Calculated properties

When Rb2WOCl5 (space group I4mm) (+0.75% uniaxial strain along [001]) is calculated with BLYP, the electronic DOS in a window of about ±0.2 eV centered on the Fermi energy is 0.443 states/eV per atom.
When molybdenum vanadium silicide (MoVSi2) (space group #10) is calculated with WC, the electronic DOS in a window of about ±0.2 eV centered on the Fermi energy is 0.710 states/eV per atom and the average vF is 5.089 10⁵ m/s.
We ran PBEsol on TaTiMo2 (space group Cmmm) (on the lattice of TaWMo2) and found that its electronic DOS in a window of about ±0.2 eV centered on the Fermi energy is 1.124 states/eV per atom, its average vF is 4.029 10⁵ m/s, its Drude ħω_p (rms average over x, y and z) is 6.783 eV and its ⟨ρλ⟩ (orientational average) is 6.054 10⁻¹⁶ Ω m².
We ran PBEsol on the Zr-Nb-Ir compound Zr3Nb3Ir2 (space group #155) (at the lattice parameters of Ti3Nb3Ir2) and found that its electronic DOS in a window of about ±0.2 eV centered on the Fermi energy is 0.731 states/eV per atom.
We ran mBEEF on Ag3Al (space group R-3m) (remark: doubtful) and found that its electronic DOS in a window of about ±0.2 eV centered on the Fermi energy is 0.237 states/eV per atom and its average vF is 10.21 10⁵ m/s.
We ran r²SCAN on Fe3Al (space group Fm-3m) (+2% biaxial strain in the (001) plane) and found that its electronic DOS in a window of about ±0.2 eV centered on the Fermi energy is 0.577 states/eV per atom, its average vF is 4.292 10⁵ m/s, its spin polarization around the Fermi energy is -40.99 %, its maximum site-projected spin moment is 2.636 μ_B, its ΔE vs. the undeformed cell is -12.97 meV atom⁻¹ and its average in-plane stress (tensile positive) is -2.660 GPa. Measurements on unstrained Fe3Al (DO3, Fm-3m) find an ordered moment of 2.18 μB (for Fe, 300 K, Fe_II site, spin moment, corrected to perfect atomic order).
We ran PBEsol on ThCr2Si2-type Ni2LaAs2 (-1.5% (001) biaxial strain) and found that its electronic DOS in a window of about ±0.2 eV centered on the Fermi energy is 0.485 states/eV per atom, its ΔE vs. the undeformed cell is 3.573 meV atom⁻¹ and its average in-plane stress (tensile positive) is -2.109 GPa.
When the Sr-Ti-Pt-Ga compound SrTiPt2Ga (space group #119) (-0.5% (001) biaxial strain) is calculated with r²SCAN, the electronic DOS in a window of about ±0.2 eV centered on the Fermi energy is 0.923 states/eV per atom, the ΔE vs. the undeformed cell is 0.341 meV atom⁻¹ and the average in-plane stress (tensile positive) is -0.639 GPa.
We ran HSE06 on the V-Ru-Zn compound VRu2Zn (space group #123) (at 16 gigapascals) and found that its electronic DOS in a window of about ±0.2 eV centered on the Fermi energy is 0.423 states/eV per atom and its average vF is 4.995 10⁵ m/s.
We ran OFR2 on yttrium palladium phosphide (YPdP) (space group #194) and found that its electronic DOS in a window of about ±0.2 eV centered on the Fermi energy is 0.353 states/eV per atom.
When IrPt2 (space group I4/mmm) is calculated with optB88-vdW, the electronic DOS in a window of about ±0.2 eV centered on the Fermi energy is 1.862 states/eV per atom and the average vF is 3.510 10⁵ m/s.
We ran optB88-vdW on NiAu2Zn (space group Fm-3m) and found that its electronic DOS in a window of about ±0.2 eV centered on the Fermi energy is 0.485 states/eV per atom and its average vF is 7.350 10⁵ m/s.